According to GGA-PBE, VN (space group P63mc) has a density of 5.037 g/cm³, a mean distance to the nearest neighbour of 1.866 Å, a lattice constant a of 3.007 Å, a lattice constant c of 5.470 Å and a shortest distance from V to another atom of 1.866 Å. In the lab, VN (face-centred cubic, Fm-3m) shows a density of 6.13 g/cm³.